DFT results

Cs3B6H12Se4Br (space group P63mc) was studied in r2SCAN, where its centre wavenumber of the strongest Raman band equals 2489 cm^-1, its percentage of the total Raman spectral area in the strongest line equals 17, its Raman scattering efficiency S of the strongest mode equals 150 ×10⁻⁹ per cm per sr, its combined scattering efficiency of all Raman-active modes equals 910 ×10⁻⁹ per cm per sr and its mean ε∞ equals 3.08. tetragonal digallium pentatelluride (Ga2Te5) (space group I4/m, No. 87) was studied in r2SCAN+rVV10 and r2SCAN, where its centre wavenumber of the strongest Raman band equals 97 cm^-1, its percentage of the total Raman spectral area in the strongest line equals 45, its Raman scattering efficiency S of the strongest mode equals 41000 ×10⁻⁹ per cm per sr, its combined scattering efficiency of all Raman-active modes equals 92000 ×10⁻⁹ per cm per sr and its mean ε∞ equals 13.07. hexagonal lutetium scandium oxide (LuScO3) (space group P6_3cm, No. 185) was studied in r2SCAN, where its centre wavenumber of the strongest Raman band equals 533 cm^-1, its percentage of the total Raman spectral area in the strongest line equals 30, its Raman scattering efficiency S of the strongest mode equals 110 ×10⁻⁹ per cm per sr, its combined scattering efficiency of all Raman-active modes equals 360 ×10⁻⁹ per cm per sr and its mean ε∞ equals 4.05. AlB2-type yttrium diboride was studied in r2SCAN, where its centre wavenumber of the strongest Raman band equals 601 cm^-1.